{"formula": "Ga₅N₂P₂Sb", "sg": "R3m", "xc": "r²SCAN", "E_form [eV atom⁻¹]": -0.14}
{"formula": "PtPdHgIn", "sg": "Pmmm", "xc": "r²SCAN", "E_form [eV atom⁻¹]": -0.30}
{"formula": "Hf₅Fe₄Au", "sg": "P4/mmm", "xc": "optB86b-vdW", "remark": "doubtful: it includes the strain energy of another functional's geometry", "E_form [eV atom⁻¹]": -0.41}
{"formula": "AlGa₃N₂As₂", "sg": "R3m", "xc": "r2SCAN+D3(BJ)", "remark": "doubtful: it includes the strain energy of another functional's geometry", "E_form [eV atom⁻¹]": -0.28}
{"formula": "NbSn₃Se₆Te₂", "sg": "P3m1", "xc": "r2SCAN+D3(BJ)", "E_form [eV atom⁻¹]": -0.26}
{"formula": "Cr₃In", "sg": "Pm3̄n", "xc": "r²SCAN", "E_form [eV atom⁻¹]": 0.64}
{"formula": "PbHg₂Se₂Te", "sg": "Immm", "xc": "r²SCAN", "E_form [eV atom⁻¹]": -0.24}
{"formula": "BeCd₅S₆", "sg": "P3m1", "xc": "PBEsol", "E_form [eV atom⁻¹]": -0.62}